DFT results

Rb2KYF6 (Fm-3m) / r²SCAN / mean atoms-in-molecules (AIM) basin volume for Rb 29.6 Å^3 / mean atoms-in-molecules (AIM) basin volume for K 17.6 Å^3 / mean atoms-in-molecules (AIM) basin volume for Y 12.0 Å^3 / mean atoms-in-molecules (AIM) basin volume for F 18.8 Å^3
Cl6 Cs3 U1 (P21/c) / r²SCAN+U / average volume per atom 40.4 Å³/atom
Ba1 Ga1 Rb1 Te3 (Cmcm) / r²SCAN+rVV10 / NN Ga–Te separation 2.58 Å / NN Ba–Te separation 3.43 Å / NN Rb–Te separation 3.66 Å
Al11 Y3 (Immm) / r²SCAN / Re(ε) at 633 nm -7.0 / imaginary part of the dielectric constant at a wavelength of 633 nm 33
Fr2AgPS4 (P-1) / r²SCAN+rVV10 / number of electrons in occupied 4d states per Ag atom 9.8 / centre of gravity of the occupied Ag 4d states with respect to the top of the valence band -2.89 eV / number of electrons in occupied 3p states per P atom 2.8 / number of electrons in occupied 3p states per S atom 4.8 / centre of gravity of the occupied S 3p states with respect to the top of the valence band -2.25 eV
Ag8P (I4/mmm) / r²SCAN / DOS at EF 0.27 per eV per atom
MnPd4Al3 (R-3m) / r²SCAN / absorption cross section per unit volume of a small sphere in water from 400 to 700 nm 32 μm²/μm³ / absorption cross section per unit volume of a small sphere in water from 700 to 1350 nm 4.1 μm²/μm³
Cr(NH3)3Br3 (P-1) / r²SCAN+U+rVV10 / VB effective density of states at room temperature 2.7e+20 per cm³ / energy separation to the next valence band of the same spin 0.11 eV / ΔE to VB top of opposite spin 0.03 eV
Al9 Ca1 Fe1 (P63/mmc) / r²SCAN / Ca-site Vzz -0.90 ×10²¹ V/m² / EFG asymmetry (Ca) 0.00 / magnitude of the Ca quadrupole coupling constant 0.890 MHz / highest nuclear quadrupole resonance frequency of calcium 0.191 MHz / Fe-site Vzz -1.28 ×10²¹ V/m² / EFG asymmetry (Fe) 0.00
Ba1 Mg2 Sb2 (Pnma) / r²SCAN+rVV10 / Ba-site Vzz -5.19 ×10²¹ V/m² / EFG asymmetry (Ba) 0.92 / magnitude of the Ba quadrupole coupling constant 29.6 MHz / highest nuclear quadrupole resonance frequency of barium 16.8 MHz
Ga1 Sn1 Zn2 (I-42d) / r²SCAN / unscreened plasma frequency 6.29 eV / root-mean-square Fermi velocity 9.95 ×10⁵ m/s / ρλ 13.6 ×10⁻¹⁶ Ω m² / smallest principal plasma frequency 3.03 eV / largest intraband plasma frequency 7.39 eV / ρλ product along the best axis 10.0 ×10⁻¹⁶ Ω m²
Au2 Bi1 P1 Sr2 (P-6m2) / r²SCAN+rVV10 / EFG asymmetry (Bi) 0.00 / P-site Vzz -9.95 ×10²¹ V/m² / EFG asymmetry (P) 0.00